Computed values

HSE06 predicts that a neutral vacant Pt site (VPt) (site 2 of 4) in magnesium platinum antimonide Mg2Pt9Sb (P4/mmm) (24-atom host supercell) has a density of states N(E) averaged over approximately EF ± 0.4 eV of 0.440 states/eV per atom.
r2SCAN predicts that Al substituting for Pt (next to 3 Mg and 6 Sn) in MgPtSn (P-62m) (1 in 9) has a density of states N(E) averaged over approximately EF ± 0.4 eV of 0.322 states/eV per atom.
r²SCAN-L predicts that a substitutional Lu impurity at the Sr site (Lu_Sr) in α-O4Sr2V (I4/mmm) (1-in-10 replacement) has a density of states N(E) averaged over approximately EF ± 0.4 eV of 0.250 states/eV per atom, a spin polarization around the Fermi energy of 90.46 %, a net spin magnetisation per cell of 5.968 μ_B and a largest on-site spin moment of 1.305 μ_B.
HISS predicts that I substituting for Te in Zr3Te2 (I4/mmm) (1 in 10) has a density of states N(E) averaged over approximately EF ± 0.4 eV of 0.372 states/eV per atom.